Computed values

* acetylacetone (enol) adsorbed on Si(111), with one Cl on each top Si atom, coverage 0.87 × 10¹⁴ cm⁻², molecular state: r2SCAN+rVV10 energy cost of deforming the surface to its adsorbed geometry 0.00 eV, adsorbate strain energy (distortion/interaction analysis) 0.00 eV, interaction term of the adsorption energy, with adsorbate and surface in their deformed geometries -0.40 eV, nonlocal dispersion contribution to the adsorption energy -0.27 eV
* O2 adsorption on fluorinated bixbyite In2O3(111), bridging F coverage 3.4 nm⁻², coverage 0.56 × 10¹⁴ cm⁻², molecular state: r2SCAN+rVV10 energy cost of deforming the surface to its adsorbed geometry 0.00 eV, adsorbate strain energy (distortion/interaction analysis) 0.00 eV, interaction term of the adsorption energy, with adsorbate and surface in their deformed geometries -0.25 eV, nonlocal dispersion contribution to the adsorption energy -0.13 eV, ΔE_ZPE on adsorption 0.02 eV, largest harmonic wavenumber of the adsorbed species 1601 cm-1
* atomic N adsorbed on bare CoSi2(111), ending in a Si-Co-Si trilayer, coverage of 0.91 × 10¹⁴ cm⁻²: r2SCAN+rVV10 (remark: a bond of the surface opens) energy cost of deforming the surface to its adsorbed geometry 0.64 eV, interaction term of the adsorption energy, with adsorbate and surface in their deformed geometries -6.05 eV, nonlocal dispersion contribution to the adsorption energy -0.16 eV, ΔE_ZPE on adsorption 0.09 eV, largest harmonic wavenumber of the adsorbed species 747 cm-1
* HCOOH adsorbed on 4H-SiC(0001), with one H on each top Si atom, coverage 1.02 per nm², intact: r2SCAN+rVV10 energy cost of deforming the surface to its adsorbed geometry 0.00 eV, adsorbate strain energy (distortion/interaction analysis) 0.00 eV, interaction term of the adsorption energy, with adsorbate and surface in their deformed geometries -0.18 eV, nonlocal dispersion contribution to the adsorption energy -0.11 eV, ΔE_ZPE on adsorption 0.01 eV, largest harmonic wavenumber of the adsorbed species 3627 cm-1
* BrF3 adsorbed on hydroxylated α-Al2O3(0001), with 15.3 bridging OH per nm², coverage 0.73 per nm², intact: r2SCAN+rVV10 energy cost of deforming the surface to its adsorbed geometry 0.40 eV, adsorbate strain energy (distortion/interaction analysis) 0.19 eV, interaction term of the adsorption energy, with adsorbate and surface in their deformed geometries -2.12 eV, nonlocal dispersion contribution to the adsorption energy -0.25 eV, ΔE_ZPE on adsorption 0.02 eV, largest harmonic wavenumber of the adsorbed species 573 cm-1
* β-Si3N4(0001) with 6.0 F and 6.0 NH per nm² and adsorbed Si2Cl6, coverage 0.67 × 10¹⁴ cm⁻², molecular state: r2SCAN+rVV10 energy cost of deforming the surface to its adsorbed geometry 0.01 eV, adsorbate strain energy (distortion/interaction analysis) 0.08 eV, interaction term of the adsorption energy, with adsorbate and surface in their deformed geometries -0.68 eV, nonlocal dispersion contribution to the adsorption energy -0.46 eV
* SiCl2 adsorbed on the fluorinated m-HfO2(-111) surface with a surface F density of 18.3 nm⁻², coverage 0.76 × 10¹⁴ cm⁻², molecular state: r2SCAN+rVV10 (remark: the surface is metastable, as it has a lower form) energy cost of deforming the surface to its adsorbed geometry 0.21 eV, adsorbate strain energy (distortion/interaction analysis) 0.07 eV, interaction term of the adsorption energy, with adsorbate and surface in their deformed geometries -0.82 eV, nonlocal dispersion contribution to the adsorption energy -0.29 eV, ΔE_ZPE on adsorption 0.03 eV, largest harmonic wavenumber of the adsorbed species 490 cm-1
* Hf(OEt)4 adsorbed on bare Co(0001), coverage 0.68 × 10¹⁴ cm⁻², molecular state: r2SCAN+rVV10 energy cost of deforming the surface to its adsorbed geometry 0.38 eV, adsorbate strain energy (distortion/interaction analysis) 1.57 eV, interaction term of the adsorption energy, with adsorbate and surface in their deformed geometries -4.48 eV, nonlocal dispersion contribution to the adsorption energy -1.21 eV
* Co(CO)3(NO) adsorbate on the clean (110) surface of molybdenum, coverage 0.89 × 10¹⁴ cm⁻², molecular state: r2SCAN+rVV10 energy cost of deforming the surface to its adsorbed geometry 0.94 eV, adsorbate strain energy (distortion/interaction analysis) 5.71 eV, interaction term of the adsorption energy, with adsorbate and surface in their deformed geometries -12.59 eV, nonlocal dispersion contribution to the adsorption energy -0.78 eV
* CF2 on the (0001) face of hydroxylated hexagonal La2O3 with 10.0 OH/nm², coverage 0.83 × 10¹⁴ cm⁻², molecular state: r2SCAN+rVV10 (remark: one of several forms of this termination; the surface is metastable, as it has a lower form; at best metastable, as a reacted form is lower in r2SCAN+rVV10; a bond of the surface opens) energy cost of deforming the surface to its adsorbed geometry 0.91 eV, adsorbate strain energy (distortion/interaction analysis) 0.53 eV, interaction term of the adsorption energy, with adsorbate and surface in their deformed geometries -3.21 eV, nonlocal dispersion contribution to the adsorption energy -0.23 eV, ΔE_ZPE on adsorption 0.07 eV, largest harmonic wavenumber of the adsorbed species 1071 cm-1
* TiCl4 on the clean W-terminated WC(0001) surface, coverage 1.14 × 10¹⁴ cm⁻², molecular state: r2SCAN+rVV10 (remark: at best metastable, as a reacted form is lower in r2SCAN+rVV10) energy cost of deforming the surface to its adsorbed geometry 0.70 eV, adsorbate strain energy (distortion/interaction analysis) 3.63 eV, interaction term of the adsorption energy, with adsorbate and surface in their deformed geometries -6.87 eV, nonlocal dispersion contribution to the adsorption energy -0.80 eV, ΔE_ZPE on adsorption 0.00 eV, largest harmonic wavenumber of the adsorbed species 340 cm-1
* SiH2I2 adsorbate on the clean (111) surface of iridium, coverage 0.98 × 10¹⁴ cm⁻², molecular state: r2SCAN+rVV10 (remark: at best metastable, as a reacted form is lower in r2SCAN+rVV10) energy cost of deforming the surface to its adsorbed geometry 0.12 eV, adsorbate strain energy (distortion/interaction analysis) 0.06 eV, interaction term of the adsorption energy, with adsorbate and surface in their deformed geometries -1.51 eV, nonlocal dispersion contribution to the adsorption energy -0.71 eV, ΔE_ZPE on adsorption -0.02 eV, largest harmonic wavenumber of the adsorbed species 2218 cm-1